Simulation summary

[r²SCAN+rVV10] TlCu2Se2 (#139): volume = 20.7 Å³ per atom
[r²SCAN+rVV10] ZrOS (P213): net moment = 0.00 μB per atom
[r²SCAN+rVV10, averaged at 300 K] TiSnO4 (#65): mean hole mass = 1.70 mₑ
[r2SCAN] YBi12O20 (#197): contrast of the reflectance between polarisations at 633 nm = 0 points, mean ε2 of the transitions between bands from 800 to 2500 nm = 0.9, mean absorption of a small sphere in water from 700 to 1350 nm = 1.5 μm² per μm³, mean absorption of a small sphere in water from 400 to 700 nm = 0.9 μm² per μm³
[Boltzmann equation in r²SCAN] Ca2Pt3O8 (#166): share of the lattice thermal conductivity that is tunnelling between modes at 300 K by the Boltzmann equation in r2SCAN = 0.81 %, ratio of the best direction's lattice thermal conductivity to the worst's at 300 K by the Boltzmann equation in r2SCAN = 2.01, lattice thermal conductivity in its worst direction at 300 K by the Boltzmann equation in r2SCAN = 16.08 W/(m K), mean width of the phonons, as a share of their frequency, in r2SCAN at 300 K = 0.7 %, mean lattice thermal conductivity in r2SCAN at 300 K = 26.87 W/(m K)
[r2SCAN] ZrRh3B (#221), (110) face: surface energy = 2.30 J/m²
[r2SCAN] PbZrO4 (P2/c), temperature: 300: lattice thermal conductivity in its best direction at 300 K by the Boltzmann equation in r2SCAN = 10.36 W/(m K), mean lattice thermal conductivity with one isotope of each element at 300 K by the Boltzmann equation in r2SCAN = 8.90 W/(m K), share of the heat-carrying phonons' scattering that is by four-phonon collisions at 300 K by the Boltzmann equation in r2SCAN = 3.4 %, free path beyond which half of the heat is carried at 300 K by the Boltzmann equation in r2SCAN = 45.7 nm, lattice thermal conductivity along a at 300 K by the Boltzmann equation in r2SCAN = 9.62 W/(m K), lattice thermal conductivity along b at 300 K by the Boltzmann equation in r2SCAN = 6.82 W/(m K)
[phonons alone in r²SCAN, at 300 K] zirconium dodecaboride (ZrB12) (#225): mean free path of electrons at 300 K in r2SCAN, with any correction for spin-orbit coupling = 6.7 nm, phonon-limited resistivity at 300 K in r2SCAN, with any correction for spin-orbit coupling = 19.95 μΩ cm
[Ziman's formula (on r²SCAN's electron-phonon coupling, with PBEsol's spin-orbit correction)] Rb2AuCd (#160): rise of the phonon-limited resistivity with temperature at 300 K in r2SCAN, with any correction for spin-orbit coupling = 0.338 % per K
[r²SCAN's bands fitted to HSE06's (with spin-orbit coupling)] MgSb2Te4 (#166): band gap of the bands used, in HSE06 with spin-orbit coupling = 0.30 eV
[HSE06] Cu2SnSeS2 (Cc): calculated least direct gap = 0.74 eV, density = 5.03 g/cm³, energy above competing phases = -6 meV/atom
[G₀W₀@r²SCAN] Ba2Ca2Bi2S (#139): complexity factor of the holes by G0W0 = 2.7, hole mass by G0W0, in the lightest direction = 0.14 mₑ, hole mass by G0W0, in the heaviest direction = 3.89 mₑ, assured complexity factor of the holes by G0W0 = 2.7, assured density-of-states mass of the holes by G0W0 = 0.41 mₑ
[MPB, on r²SCAN with the gap of HSE06] Ag2MgSnTe4 (I-42m): shortest wavelength at which a waveguide's dispersion is anomalous = 1754 nm
[r2SCAN] Sr5Ni2Sb (#140): volume = 32.4 Å³ per atom
[r2SCAN] HfZr4N5 (I4/m): volume = 12.0 Å³ per atom
[r²SCAN+rVV10] Zr2Se3 (#12), (10-1) face: surface energy = 0.65 J/m²
[r2SCAN] Hf2CuGa3 (Cm): bulk modulus = 135 GPa
[r²SCAN0] K2NiF4-type C2S: calculated band gap = 7.27 eV
[HSE06] In3GaO6 (R-3): calculated band gap = 3.06 eV
[r²SCAN, for the best-conducting or the mean polarisation] dysprosium antimonide (DySb) (#225) (remark: above a zero of ε1 at 0.57 eV that is too damped to count): energy of the lowest plasmon for the best-conducting or the mean polarisation = 15.24 eV
[r2SCAN] Pd5InP (#123): root-mean-square Fermi velocity = 6.71 10⁵ m/s, plasma frequency along a = 3.15 eV, plasma frequency along b = 3.15 eV, plasma frequency along c = 3.83 eV
[a thermal average over PBEsol's bands (fitted to HSE06's)] ZnAlPS (#160): electrons' conductivity mass on HSE06's bands = 0.378 mₑ
[HSE06+D3] HgZnSn2As4 (I-4), temperature: 300 (remark: k-mesh untested): lattice thermal conductivity in its best direction at 300 K by the Boltzmann equation in HSE06 = 4.83 W/(m K), mean lattice thermal conductivity with one isotope of each element at 300 K by the Boltzmann equation in HSE06 = 4.66 W/(m K), lattice thermal conductivity along a at 300 K by the Boltzmann equation in HSE06 = 4.83 W/(m K), lattice thermal conductivity along b at 300 K by the Boltzmann equation in HSE06 = 4.83 W/(m K), lattice thermal conductivity along c at 300 K by the Boltzmann equation in HSE06 = 4.12 W/(m K)
[r2SCAN] ZrNbSb (#139): density = 7.99 g/cm³, energy above competing phases = -10 meV/atom, cohesive energy = 5.52 eV/atom, states at Fermi level = 0.58 per eV per atom